First-principles data

BaAu5 [P6/mmm], (21-32) surface by r²SCAN+rVV10 -> surface formation energy 1.0 J m⁻²
HgCd4Te5 [I-4], (312) surface by r²SCAN+rVV10 -> surface formation energy 0.3 J m⁻²
MgCrO4 [Cmcm] by DFT-r2SCAN -> r2SCAN-BTE phonon thermal conductivity at 300 K, maximised over all directions 13.33 W/(m·K), r2SCAN lattice thermal conductivity for 50 nm grains normalized to the bulk value at 300 K 63.3 %
BiGa$_2$S$_4$ [P4/nnc, No. 126] by r²SCAN's bands fitted to HSE06's (with spin-orbit coupling) -> E$_g$ used (HSE06+SOC) 2.40 eV
LaNbSi3 [P63/mmc] by DFT-PBEsol -> electron-phonon-coupling-weighted log-average phonon energy 23.9 meV, λ$_L$ (clean limit) 82 nm, coherence length ξ of the defect-free superconductor 102 nm, relative spread of the superconducting gap Δ$_k$ across the Fermi surface 49 %, λ$_{ep}$⟨(ħω)²⟩ 487 meV²
V$_2$Si$_2$O$_7$ [P$\bar{1}$, No. 2] by DFT-r2SCAN -> net magnetization 0.0 μB/atom
trigonal RbK2GdV2O8 [P-3m1, #164], (01-12) face by r²SCAN+U -> surface formation energy 0.5 J m⁻²
Hg$_2$Tl$_6$Sb [P$\bar{6}$2m, No. 189] by DFT-r2SCAN -> atomic volume 31 Å3/atom